Crystal & Symmetry & System & Functional & Result \\
\hline
Ag2Sn & Fm-3m & - & PBE & density of states N(E) averaged over approximately E$_{F}$ ± 0.2 eV 0.407 states/eV per atom; Fermi-surface average of v$_{F}$ 10.75 10⁵ m/s \\
TiAl & P-3m1 & - & PBEsol & density of states N(E) averaged over approximately E$_{F}$ ± 0.2 eV 0.756 states/eV per atom; Fermi-surface average of v$_{F}$ 3.698 10⁵ m/s \\
B2 ScCu & Pm-3m & - & r²SCAN & density of states N(E) averaged over approximately E$_{F}$ ± 0.2 eV 0.633 states/eV per atom; Fermi-surface average of v$_{F}$ 5.439 10⁵ m/s; Drude plasma energy ħω_p averaged over directions 5.529 eV; (ρλ)_avg over directions 9.351 10⁻¹⁶ Ω m² \\
HfTiNbN3 & I4mm & - & PBEsol & density of states N(E) averaged over approximately E$_{F}$ ± 0.2 eV 0.376 states/eV per atom; G$_{Hill}$ 161.9 GPa; VRH-averaged elastic modulus E 408.5 GPa; elastic tensor component C$_{11}$ 524.5 GPa; elastic tensor component C$_{12}$ 266.3 GPa; elastic tensor component C$_{13}$ 112.8 GPa \\
CaPb$_{3}$ & Pm$\bar{3}$m & on the lattice of LaPb3 & PBE+D3(BJ) & density of states N(E) averaged over approximately E$_{F}$ ± 0.2 eV 0.379 states/eV per atom \\
AuIn$_{2}$Sn & P$\bar{6}$m2 & - & PBE & density of states N(E) averaged over approximately E$_{F}$ ± 0.2 eV 0.448 states/eV per atom \\
YC$_{6}$ & Pm$\bar{3}$m & on the lattice of YB6 & LDA & density of states N(E) averaged over approximately E$_{F}$ ± 0.2 eV 0.223 states/eV per atom \\
AgCuSn$_{2}$ & P$\bar{3}$m1 & - & WC & density of states N(E) averaged over approximately E$_{F}$ ± 0.2 eV 0.339 states/eV per atom; Fermi-surface average of v$_{F}$ 10.72 10⁵ m/s \\
CsCl-type YZn & - & - & r²SCAN & density of states N(E) averaged over approximately E$_{F}$ ± 0.2 eV 0.917 states/eV per atom; Fermi-surface average of v$_{F}$ 3.713 10⁵ m/s \\
TiGa$_{3}$ & P4/mmm & - & LAK & density of states N(E) averaged over approximately E$_{F}$ ± 0.2 eV 0.577 states/eV per atom; Fermi-surface average of v$_{F}$ 5.112 10⁵ m/s \\
NbTiMo & I4mm & - & PBEsol & density of states N(E) averaged over approximately E$_{F}$ ± 0.2 eV 1.397 states/eV per atom; Fermi-surface average of v$_{F}$ 3.249 10⁵ m/s; Drude plasma energy ħω_p averaged over directions 5.503 eV; bare in-plane plasma frequency ω$_{p}$,ab 6.024 eV; c-axis Drude plasma frequency 4.274 eV; (ρλ)_avg over directions 6.620 10⁻¹⁶ Ω m² \\
TaNbMo$_{2}$ & P4/mmm & - & rev-vdW-DF2 & density of states N(E) averaged over approximately E$_{F}$ ± 0.2 eV 0.618 states/eV per atom; Fermi-surface average of v$_{F}$ 6.904 10⁵ m/s \\